Simulation summary

LAK gives Pb_Bi (4-fold site) in Bi₂LaLuPt₂ in R3m (x_Pb = 25%) (remark: doubtful) a density of states within about 0.4 eV of the Fermi level of 0.282 states/eV per atom.
PBE gives HfTaSi2 in R-3m a density of states within about 0.4 eV of the Fermi level of 0.470 states/eV per atom.